DFT results

1. As4GeTe7 (P-3m1): rev-vdW-DF2 E_f -0.02 eV/atom
2. Os2Si3Ti2W2 (Ima2): PBE E_f -0.55 eV/atom
3. AgF7Ru (P63mc): r²SCAN+rVV10 E_f -1.72 eV/atom
4. Ba4Fe4O11 (Cmmm): r²SCAN+U E_f -2.26 eV/atom
5. Cs3Sc2Cl9 (R3m): r²SCAN+rVV10 E_f -2.54 eV/atom
6. TlSe-type TlInS2 (I4/mcm): r²SCAN+rVV10 E_f -0.68 eV/atom
7. Al2Au2U (P4/nmm): r2SCAN E_f -0.53 eV/atom
8. CdCsSbTe3 (Cmcm): r²SCAN+rVV10 E_f -0.62 eV/atom
9. YbC6 (P63/mmc): r2SCAN E_f -0.06 eV/atom
10. Eu2IrLi (Fm-3m): r2SCAN E_f -0.28 eV/atom
11. EuPd (Cmcm): r2SCAN E_f -0.71 eV/atom
12. LiAl(BH4)4 (I-4): r²SCAN+rVV10 E_f -0.18 eV/atom
13. Ca3Zn5Ge (Imm2): r2SCAN E_f -0.39 eV/atom
14. F3OSb (I-43m): r²SCAN+D4 E_f -2.13 eV/atom
15. γ-Mo4O11 (Pnma): r²SCAN+U E_f -1.92 eV/atom; vs observed: Mo4O11 (phase not stated): formation enthalpy = -2807 kJ/mol
16. Ca2Cu3GaSb (P63/mmc): r2SCAN E_f -0.48 eV/atom